DFT results

## YSc2In2N5 (Cm)
r2SCAN meta-GGA results
static dielectric constant: 46.9

## LuAcK2Se4 (P2/m)
DFT (PBEsol) results
static dielectric constant: 13.5

## InLaSe2 (Pmn21)
DFT (PBEsol) results
remark: doubtful
static dielectric constant: 28.0

## Cd2SrRb2O4 (C2/m), constrained to the Rb2BaCd2O4 lattice
DFT (PBEsol) results
static dielectric constant: 11.6

## MgK2SiS4 (I-42m)
r2SCAN meta-GGA results
static dielectric constant: 7.1

## SrBaTe2O6 (R-3)
DFT (PBEsol) results
static dielectric constant: 11.7

## K2Po (dipotassium polonide) (I4/mmm)
DFT (PBEsol) results
static dielectric constant: 6.4

## orthorhombic ZnGeN2 (Pna21), +2.25% biaxial strain in the (001) plane, other dimensions held
r2SCAN meta-GGA results
static dielectric constant: 10.9

## GaIn2AlS2Se4 (P1)
DFT (PBEsol) results
remark: doubtful
static dielectric constant: 11.5

## BiCaO3 (R3), at 10 GPa
r2SCAN+D3(BJ)-ATM results
static dielectric constant: 15.8

## Rb2Ca2SbBi (P4mm), uniaxial strain ∥ [100]: -3%
r2SCAN+D4 results
static dielectric constant: 10.2

## TlLa2RbSe4 (P-6m2), constrained to the RbY2TlSe4 lattice
DFT (PBEsol) results
static dielectric constant: 14.0

## AuAg2Na3F6 (C2/m), (001) plane strained biaxially by +1.6%
r2SCAN meta-GGA results
static dielectric constant: 5.3

## TiSrLi2O4 (I-42m)
DFT (PBEsol) results
static dielectric constant: 9.9

## MgAgCsTe2 (I-4m2), uniaxial strain ∥ [100]: -1.5%
r2SCAN meta-GGA results
static dielectric constant: 9.5

## BeMg3Te4 (P-43m)
r2SCAN meta-GGA results
static dielectric constant: 7.8

## LaIrH6 (R-3m), -2.4% biaxial strain in the (11-20) plane
r2SCAN+D3(BJ) results
static dielectric constant: 22.7

## hexagonal delafossite CuScO2, +2% axial strain along [0001] at fixed cross-section
r2SCAN meta-GGA results
static dielectric constant: 13.0

## AlScBi2O6 (R3), biaxially strained by +1.5% in the (0001) plane, cell otherwise fixed
r2SCAN+D3(BJ) results
static dielectric constant: 40.3

## ordered Zn0.5Cd0.5Te (Pmc21)
r2SCAN+D4 results
static dielectric constant: 10.2

## TeSe3O8 (C2)
DFT (PBEsol) results
static dielectric constant: 46.3

## CaBaGe4S10 (P1)
r2SCAN meta-GGA results
remark: doubtful
static dielectric constant: 14.8

## InMgRbCl6 (P312), constrained to the RbMgBiCl6 lattice
r2SCAN meta-GGA results
static dielectric constant: 6.1

## La4N2S3 (C2/c), uniaxial strain ∥ [010]: -3%
DFT (PBEsol) results
static dielectric constant: 19.6

## TiZn6O8 (Fm-3m)
r2SCAN meta-GGA results
static dielectric constant: 25.6

## SnCsH2Br (Cm)
r2SCAN meta-GGA results
static dielectric constant: 11.2

## VLiSe3 (Cm)
r2SCAN+D3(BJ)-ATM results
remark: doubtful
static dielectric constant: 10.2

## BaNaSeF (P4/nmm)
DFT (PBEsol) results
static dielectric constant: 11.4

## La3KCs2Se6 (C2/m)
DFT (PBEsol) results
static dielectric constant: 13.4

## Ga2Li2Se3Te (C2), (010) plane strained biaxially by +1%
r2SCAN meta-GGA results
static dielectric constant: 8.5

## RhLuH6 (R-3m)
SG4 results
static dielectric constant: 39.7

## ordered Cd0.5Mg0.5S (Pmn21), uniaxial strain ∥ [001]: -1.2%
DFT (PBEsol) results
static dielectric constant: 8.0